crystal	system	functional	remark	ΔE relative to wurtzite [meV per formula unit]
layered hexagonal (held flat) AlN with Mg on 8.33% of the cation sites and Ge on 8.33% of the cation sites	stress-free, one quasi-random Al40Mg4Ge4N48 cell	LDA	not checked against measurements	188.9
zinc blende Al0.75Sc0.25N with Ca on 2.08% of the cation sites and Si on 2.08% of the cation sites	stress-free, one quasi-random Al34Sc12SiCaN48 cell	HSE06 on r2SCAN+rVV10 geometries	not checked against measurements	112.5
(Ga, La) co-doped layered hexagonal AlN with 8.33% Ga and 8.33% La on the cation sites, layers held flat	fully relaxed, single Al40Ga4La4N48 SQS	HSE06 on r2SCAN+rVV10 geometries	not checked against measurements	296.5
Ga/Lu co-doped zinc-blende AlN (16.7% Ga and 16.7% Lu, as fractions of cation sites)	fully relaxed, single Al32Ga8Lu8N48 SQS	r²SCAN	not checked against measurements	52.5
B/Lu co-doped zinc-blende AlN (16.7% B and 16.7% Lu, as fractions of cation sites)	fully relaxed, single Al32B8Lu8N48 SQS	PBEsol	not checked against measurements	56.2
rock salt Zn0.67Mg0.33O with Zr on 2.08% of the cation sites and compensating vacancies on 2.08% of the cation sites	stress-free, one quasi-random Zn30Mg16ZrO48 cell	r²SCAN	the same calculation in r2SCAN+rVV10 missed its lab check	30.4
cubic rocksalt (B1) ZnO doped with scandium on 8.33% of the cation sites, charge-balanced by vacancies on 4.17% of the cation sites	fully relaxed, single Zn42Sc4O48 SQS	r2SCAN+rVV10	this method missed its lab check	56.7
zinc blende ZnO with Na on 8.33% of the cation sites and In on 8.33% of the cation sites	stress-free, one quasi-random Zn40Na4In4O48 cell	PBEsol	not checked against measurements	11.6
zinc blende AlN with Li on 2.08% of the cation sites and Hf on 4.17% of the cation sites	stress-free, one quasi-random Al45Hf2LiN48 cell	LDA	not checked against measurements	58.6
planar layered-hexagonal ZnS, constrained flat	at zero stress	r²SCAN	not checked against measurements	348.9
(Mg, Hf) co-doped layered hexagonal Al0.75Sc0.25N with 2.08% Mg and 2.08% Hf on the cation sites, layers held flat	fully relaxed, single Al34Sc12HfMgN48 SQS	r²SCAN	not checked against measurements	112.6
layered hexagonal (held flat) Al0.67Sc0.33N with Si on 2.08% of the cation sites and C on 2.08% of the anion sites	stress-free, one quasi-random Al31Sc16SiCN47 cell	LDA	not checked against measurements	46.0
rock salt Al0.75Sc0.25N with As on 8.33% of the anion sites	fully relaxed, single Al36Sc12N44As4 SQS	r2SCAN+rVV10	this method missed its lab check	307.2
(Zn, Hf) co-doped layered hexagonal Al0.67Sc0.33N with 2.08% Zn and 2.08% Hf on the cation sites, layers held flat	fully relaxed, single Al30Sc16HfZnN48 SQS	LDA	not checked against measurements	25.3
layered hexagonal (held flat) ZnS with Cd on 41.7% of the cation sites	stress-free, one quasi-random Zn28Cd20S48 cell	LDA	not checked against measurements	287.9
zinc blende AlN with Sr on 25% of the cation sites and Sn on 25% of the cation sites	stress-free, one quasi-random Al24Sr12Sn12N48 cell	LDA	not checked against measurements	86.4
Sr/Ge co-doped zinc-blende GaN (16.7% Sr and 16.7% Ge, as fractions of cation sites)	fully relaxed, single Ga32Sr8Ge8N48 SQS	r2SCAN+rVV10	not checked against measurements	44.0
sphalerite-type AlN with 6.25% Mg occupancy of the cation sites and a compensating vacancy fraction of 2.08% on the N sites	fully relaxed, single Al45Mg3N47 SQS	LDA	not checked against measurements	42.1
Ca-doped zinc-blende Zn0.67Mg0.33O (4.17% of cations replaced)	fully relaxed, single Zn30Mg16Ca2O48 SQS	r2SCAN+rVV10	not checked against measurements	30.7
rock salt ZnO with Na on 8.33% of the cation sites and Y on 8.33% of the cation sites	stress-free, one quasi-random Zn40Na4Y4O48 cell	PBEsol	the same calculation in r2SCAN+rVV10 missed its lab check	109.2
In/La co-doped zinc-blende AlN (8.33% In and 8.33% La, as fractions of cation sites)	fully relaxed, single Al40In4La4N48 SQS	PBEsol	not checked against measurements	43.3
(Sr, Sn) co-doped layered hexagonal GaN with 12.5% Sr and 12.5% Sn on the cation sites, layers held flat	fully relaxed, single Ga36Sr6Sn6N48 SQS	r2SCAN+rVV10	not checked against measurements	382.1
AlN in the NaCl (B1) structure containing 16.7% calcium and 16.7% germanium on the metal sites	fully relaxed, single Al32Ca8Ge8N48 SQS	LDA	the same calculation in r2SCAN+rVV10 missed its lab check	319.7
Mg/Hf co-doped zinc-blende AlN (12.5% Mg and 12.5% Hf, as fractions of cation sites)	fully relaxed, single Al36Mg6Hf6N48 SQS	HSE06 on r2SCAN+rVV10 geometries	not checked against measurements	40.5